First-principles data

r2SCAN meta-GGA run on InGaZnO4 (amorphous, low density, 5.24 g/cm³), O atom (bonded to 2 In and 1 Ga; 3.00 Å from the defect) at interstitial H (charge -1; as H on metal; nearest metals Zn at 1.6 Å, Zn at 2.6 Å, Ga at 2.7 Å, Zn at 3.1 Å and In at 3.1 Å) (remark: not checked against measurements; a learned potential made the glass; usually not the lowest form at this charge; without the cell's charged background, about 0.2 eV higher per unit of positive charge; with the core hole its sign may differ) finished: initial-state O 1s binding-energy shift (relative to its element's mean in the defect-free film) = 0.04 eV, initial-state O 1s binding-energy shift (relative to the same atom without the defect) = -0.08 eV